First-principles data

| Formula | Space group | System | Method | Remark | Result |
|---|---|---|---|---|---|
| BiIn8As9 | #1 | close dopant pair | r2SCAN | - | closest separation of the Bi atom pair 4.379 Å |
| PdSe2 | #205 | calcium substituting for palladium (CaPd), substituted fraction x = 1/16 | LDA | doubtful: it includes the strain energy of another functional's geometry | substitutional energy -2.09 eV |
| ZrTiCN | #99 | boron substituting for carbon (BC) (next to 5 Ti and 1 Zr), substituted fraction x = 1/8 | WC | - | density of electronic states g(E) within roughly 0.4 eV on either side of the Fermi level 0.259 states/eV per atom |
| Mo3N2 | #167 | (10-11) facet, t_film = 6.2 Å | HSE03 | doubtful: it includes the strain energy of another functional's geometry | surface formation energy 2.18 J/m2 |